Relaxed structures from a DFT study of these cases:
- a parallel bilayer of MoSi2N4 in AbBcBbA BcCaCcB stacking; under a vertical pressure of 4 GPa, sites lettered from the bottom, anions in capitals
- a parallel bilayer of MoSi2N4 midway between AbBcBbA BcCaCcB and AbBcBbA CaAbAaC stacking; under a vertical pressure of 4 GPa, sites lettered from the bottom, anions in capitals
- a parallel bilayer of MoSi2N4 in AbBcBbA AbBcBbA stacking; under a vertical pressure of 4 GPa, sites lettered from the bottom, anions in capitals
- a parallel bilayer of MoSi2N4 sliding from AbBcBbA BcCaCcB to AbBcBbA CaAbAaC stacking; under a vertical pressure of 4 GPa, sites lettered from the bottom, anions in capitals
- a parallel bilayer of MoSi2N4 with its upper layer shifted 1/6 of the cell's long diagonal from AbBcBbA AbBcBbA stacking; under a vertical pressure of 4 GPa, sites lettered from the bottom, anions in capitals
- a parallel bilayer of MoSi2N4 with its upper layer shifted 5/12 of the cell's long diagonal from AbBcBbA AbBcBbA stacking; under a vertical pressure of 4 GPa, sites lettered from the bottom, anions in capitals

They can include metastable forms, forms that only their symmetry keeps from distorting, and reference structures, such as a clean host or a free molecule. Many lattices were held, and may come from another functional.

A free-standing sheet (2 Mo, 8 N and 4 Si atoms), relaxed in r2SCAN+rVV10 under a vertical pressure of 4 GPa:
14
Lattice="2.5036 -1.4454 0 2.5036 1.4454 0 0 0 32" pbc="T T F"
N 0 0 7.513
Si 1.669 0 7.998
N 1.669 0 9.727
Mo 3.338 0 10.968
N 1.669 0 12.209
Si 1.669 0 13.937
N 0 0 14.425
N 0 0 17.575
Si 1.669 0 18.063
N 1.669 0 19.791
Mo 3.338 0 21.032
N 1.669 0 22.273
Si 1.669 0 24.002
N 0 0 24.487

A free-standing sheet (2 Mo, 8 N and 4 Si atoms), relaxed in r2SCAN+rVV10 with the layers' lateral shift held under a vertical pressure of 4 GPa:
14
Lattice="2.5036 -1.4454 0 2.5036 1.4454 0 0 0 32" pbc="T T F"
N 0.021 0 7.615
Si 1.69 0 8.1
N 1.679 0 9.829
Mo 3.344 0 11.07
N 1.67 0 12.311
Si 1.642 0 14.039
N 4.977 0 14.526
N 0.863 0 17.473
Si 2.529 0 17.961
N 2.504 0 19.689
Mo 4.168 0 20.93
N 2.495 0 22.171
Si 2.483 0 23.9
N 0.814 0 24.385

A free-standing sheet (2 Mo, 8 N and 4 Si atoms), relaxed in r2SCAN+rVV10 under a vertical pressure of 4 GPa:
14
Lattice="2.5036 -1.4454 0 2.5036 1.4454 0 0 0 32" pbc="T T F"
N 0 0 7.722
Si 1.669 0 8.207
N 1.669 0 9.936
Mo 3.338 0 11.177
N 1.669 0 12.417
Si 1.669 0 14.146
N 0 0 14.631
N 1.669 0 17.368
Si 3.338 0 17.855
N 3.338 0 19.583
Mo 0 0 20.823
N 3.338 0 22.064
Si 3.338 0 23.793
N 1.669 0 24.278

A free-standing sheet (2 Mo, 8 N and 4 Si atoms), relaxed in r2SCAN+rVV10 with the layers' lateral shift held under a vertical pressure of 4 GPa:
14
Lattice="2.5036 -1.4454 0 2.5036 1.4454 0 0 0 32" pbc="T T F"
N 5 0 7.702
Si 1.662 0 8.187
N 1.666 0 9.916
Mo 3.336 0 11.157
N 1.669 0 12.397
Si 1.679 0 14.126
N 0.011 0 14.612
N 2.077 0 17.387
Si 3.748 0 17.875
N 3.755 0 19.603
Mo 0.419 0 20.843
N 3.758 0 22.084
Si 3.762 0 23.813
N 2.093 0 24.298

A free-standing sheet (2 Mo, 8 N and 4 Si atoms), relaxed in r2SCAN+rVV10 with the layers' lateral shift held under a vertical pressure of 4 GPa:
14
Lattice="2.5036 -1.4454 0 2.5036 1.4454 0 0 0 32" pbc="T T F"
N 5.007 0 7.687
Si 1.669 0 8.172
N 1.668 0 9.901
Mo 3.337 0 11.141
N 1.668 0 12.382
Si 1.671 0 14.11
N 0.001 0 14.597
N 2.505 0 17.403
Si 4.175 0 17.89
N 4.172 0 19.618
Mo 0.834 0 20.859
N 4.172 0 22.099
Si 4.172 0 23.828
N 2.503 0 24.313

A free-standing sheet (2 Mo, 8 N and 4 Si atoms), relaxed in rev-vdW-DF2 under a vertical pressure of 4 GPa:
14
Lattice="2.5144 -1.4517 0 2.5144 1.4517 0 0 0 32" pbc="T T F"
N 0 0 7.489
Si 1.676 0 7.98
N 1.676 0 9.719
Mo 3.353 0 10.959
N 1.676 0 12.198
Si 1.676 0 13.937
N 0 0 14.433
N 0 0 17.567
Si 1.676 0 18.063
N 1.676 0 19.802
Mo 3.353 0 21.041
N 1.676 0 22.281
Si 1.676 0 24.02
N 0 0 24.511

A free-standing sheet (2 Mo, 8 N and 4 Si atoms), relaxed in rev-vdW-DF2 with the layers' lateral shift held under a vertical pressure of 4 GPa:
14
Lattice="2.5144 -1.4517 0 2.5144 1.4517 0 0 0 32" pbc="T T F"
N 0.022 0 7.592
Si 1.698 0 8.083
N 1.686 0 9.822
Mo 3.359 0 11.062
N 1.677 0 12.301
Si 1.648 0 14.04
N 4.998 0 14.534
N 0.868 0 17.465
Si 2.541 0 17.961
N 2.514 0 19.699
Mo 4.186 0 20.939
N 2.506 0 22.178
Si 2.494 0 23.917
N 0.817 0 24.408

A free-standing sheet (2 Mo, 8 N and 4 Si atoms), relaxed in rev-vdW-DF2 under a vertical pressure of 4 GPa:
14
Lattice="2.5144 -1.4517 0 2.5144 1.4517 0 0 0 32" pbc="T T F"
N 0 0 7.697
Si 1.676 0 8.188
N 1.676 0 9.927
Mo 3.353 0 11.167
N 1.676 0 12.406
Si 1.676 0 14.145
N 0 0 14.637
N 1.676 0 17.361
Si 3.353 0 17.856
N 3.353 0 19.594
Mo 0 0 20.834
N 3.353 0 22.073
Si 3.353 0 23.812
N 1.676 0 24.303

A free-standing sheet (2 Mo, 8 N and 4 Si atoms), relaxed in rev-vdW-DF2 with the layers' lateral shift held under a vertical pressure of 4 GPa:
14
Lattice="2.5144 -1.4517 0 2.5144 1.4517 0 0 0 32" pbc="T T F"
N 5.021 0 7.68
Si 1.669 0 8.171
N 1.673 0 9.91
Mo 3.35 0 11.149
N 1.676 0 12.389
Si 1.687 0 14.127
N 0.011 0 14.621
N 2.086 0 17.378
Si 3.764 0 17.873
N 3.771 0 19.611
Mo 0.42 0 20.851
N 3.774 0 22.09
Si 3.779 0 23.829
N 2.102 0 24.32

A free-standing sheet (2 Mo, 8 N and 4 Si atoms), relaxed in rev-vdW-DF2 with the layers' lateral shift held under a vertical pressure of 4 GPa:
14
Lattice="2.5144 -1.4517 0 2.5144 1.4517 0 0 0 32" pbc="T T F"
N 5.028 0 7.661
Si 1.676 0 8.152
N 1.676 0 9.891
Mo 3.352 0 11.131
N 1.676 0 12.371
Si 1.678 0 14.109
N 0.001 0 14.603
N 2.516 0 17.397
Si 4.193 0 17.891
N 4.19 0 19.629
Mo 0.837 0 20.869
N 4.19 0 22.109
Si 4.19 0 23.848
N 2.514 0 24.339

A free-standing sheet (2 Mo, 8 N and 4 Si atoms), relaxed in optB86b-vdW under a vertical pressure of 4 GPa:
14
Lattice="2.5139 -1.4514 0 2.5139 1.4514 0 0 0 32" pbc="T T F"
N 0 0 7.485
Si 1.676 0 7.979
N 1.676 0 9.718
Mo 3.352 0 10.958
N 1.676 0 12.197
Si 1.676 0 13.936
N 0 0 14.435
N 0 0 17.565
Si 1.676 0 18.064
N 1.676 0 19.803
Mo 3.352 0 21.042
N 1.676 0 22.282
Si 1.676 0 24.021
N 0 0 24.515

A free-standing sheet (2 Mo, 8 N and 4 Si atoms), relaxed in optB86b-vdW with the layers' lateral shift held under a vertical pressure of 4 GPa:
14
Lattice="2.5139 -1.4514 0 2.5139 1.4514 0 0 0 32" pbc="T T F"
N 0.022 0 7.588
Si 1.698 0 8.081
N 1.686 0 9.821
Mo 3.358 0 11.061
N 1.677 0 12.3
Si 1.647 0 14.039
N 4.996 0 14.537
N 0.868 0 17.463
Si 2.541 0 17.961
N 2.514 0 19.7
Mo 4.185 0 20.939
N 2.505 0 22.179
Si 2.493 0 23.919
N 0.817 0 24.412

A free-standing sheet (2 Mo, 8 N and 4 Si atoms), relaxed in optB86b-vdW under a vertical pressure of 4 GPa:
14
Lattice="2.5139 -1.4514 0 2.5139 1.4514 0 0 0 32" pbc="T T F"
N 0 0 7.693
Si 1.676 0 8.186
N 1.676 0 9.926
Mo 3.352 0 11.166
N 1.676 0 12.405
Si 1.676 0 14.145
N 0 0 14.64
N 1.676 0 17.359
Si 3.352 0 17.856
N 3.352 0 19.595
Mo 0 0 20.835
N 3.352 0 22.074
Si 3.352 0 23.814
N 1.676 0 24.307

A free-standing sheet (2 Mo, 8 N and 4 Si atoms), relaxed in optB86b-vdW with the layers' lateral shift held under a vertical pressure of 4 GPa:
14
Lattice="2.5139 -1.4514 0 2.5139 1.4514 0 0 0 32" pbc="T T F"
N 5.02 0 7.676
Si 1.668 0 8.169
N 1.672 0 9.909
Mo 3.35 0 11.148
N 1.675 0 12.388
Si 1.687 0 14.127
N 0.011 0 14.623
N 2.085 0 17.376
Si 3.763 0 17.873
N 3.771 0 19.612
Mo 0.42 0 20.852
N 3.774 0 22.092
Si 3.778 0 23.831
N 2.102 0 24.324

A free-standing sheet (2 Mo, 8 N and 4 Si atoms), relaxed in optB86b-vdW with the layers' lateral shift held under a vertical pressure of 4 GPa:
14
Lattice="2.5139 -1.4514 0 2.5139 1.4514 0 0 0 32" pbc="T T F"
N 5.027 0 7.657
Si 1.675 0 8.15
N 1.675 0 9.89
Mo 3.351 0 11.13
N 1.675 0 12.369
Si 1.678 0 14.108
N 0.001 0 14.605
N 2.515 0 17.395
Si 4.192 0 17.892
N 4.189 0 19.631
Mo 0.837 0 20.87
N 4.189 0 22.11
Si 4.189 0 23.85
N 2.513 0 24.343

A free-standing sheet (2 Mo, 8 N and 4 Si atoms), relaxed in LDA under a vertical pressure of 4 GPa:
14
Lattice="2.4929 -1.4392 0 2.4929 1.4392 0 0 0 32" pbc="T T F"
N 0 0 7.555
Si 1.662 0 8.04
N 1.662 0 9.767
Mo 3.324 0 10.992
N 1.662 0 12.217
Si 1.662 0 13.944
N 0 0 14.433
N 0 0 17.567
Si 1.662 0 18.056
N 1.662 0 19.783
Mo 3.324 0 21.008
N 1.662 0 22.233
Si 1.662 0 23.96
N 0 0 24.445

A free-standing sheet (2 Mo, 8 N and 4 Si atoms), relaxed in LDA with the layers' lateral shift held under a vertical pressure of 4 GPa:
14
Lattice="2.4929 -1.4392 0 2.4929 1.4392 0 0 0 32" pbc="T T F"
N 0.02 0 7.663
Si 1.682 0 8.148
N 1.671 0 9.875
Mo 3.329 0 11.1
N 1.663 0 12.325
Si 1.635 0 14.052
N 4.957 0 14.54
N 0.858 0 17.459
Si 2.517 0 17.948
N 2.493 0 19.675
Mo 4.15 0 20.9
N 2.485 0 22.125
Si 2.474 0 23.852
N 0.811 0 24.337

A free-standing sheet (2 Mo, 8 N and 4 Si atoms), relaxed in LDA under a vertical pressure of 4 GPa:
14
Lattice="2.4929 -1.4392 0 2.4929 1.4392 0 0 0 32" pbc="T T F"
N 0 0 7.781
Si 1.662 0 8.266
N 1.662 0 9.993
Mo 3.324 0 11.218
N 1.662 0 12.443
Si 1.662 0 14.17
N 0 0 14.655
N 1.662 0 17.342
Si 3.324 0 17.831
N 3.324 0 19.557
Mo 0 0 20.782
N 3.324 0 22.007
Si 3.324 0 23.734
N 1.662 0 24.219

A free-standing sheet (2 Mo, 8 N and 4 Si atoms), relaxed in LDA with the layers' lateral shift held under a vertical pressure of 4 GPa:
14
Lattice="2.4929 -1.4392 0 2.4929 1.4392 0 0 0 32" pbc="T T F"
N 4.978 0 7.76
Si 1.654 0 8.245
N 1.658 0 9.972
Mo 3.321 0 11.197
N 1.661 0 12.422
Si 1.673 0 14.149
N 0.011 0 14.635
N 2.068 0 17.363
Si 3.731 0 17.852
N 3.739 0 19.578
Mo 0.417 0 20.803
N 3.742 0 22.028
Si 3.746 0 23.755
N 2.084 0 24.24

A free-standing sheet (2 Mo, 8 N and 4 Si atoms), relaxed in LDA with the layers' lateral shift held under a vertical pressure of 4 GPa:
14
Lattice="2.4929 -1.4392 0 2.4929 1.4392 0 0 0 32" pbc="T T F"
N 4.985 0 7.741
Si 1.661 0 8.226
N 1.661 0 9.953
Mo 3.323 0 11.178
N 1.661 0 12.403
Si 1.664 0 14.13
N 0.001 0 14.617
N 2.494 0 17.383
Si 4.157 0 17.87
N 4.154 0 19.597
Mo 0.83 0 20.822
N 4.154 0 22.047
Si 4.154 0 23.774
N 2.492 0 24.259

A free-standing sheet (2 Mo, 8 N and 4 Si atoms), relaxed in r2SCAN+rVV10 with the layers' lateral shift held under a vertical pressure of 4 GPa:
14
Lattice="2.5036 -1.4454 0 2.5036 1.4454 0 0 0 32" pbc="T T F"
N 2.503 1.428 7.658
Si 1.669 -0.017 8.143
N 1.668 -0.008 9.872
Mo 3.337 -0.004 11.113
N 1.668 0 12.354
Si 1.671 0.022 14.082
N 2.505 -1.421 14.569
N 2.505 0.337 17.431
Si 4.174 0.339 17.918
N 4.172 0.362 19.646
Mo 0.834 0.366 20.887
N 4.172 0.369 22.128
Si 4.172 0.379 23.857
N 2.503 0.379 24.342
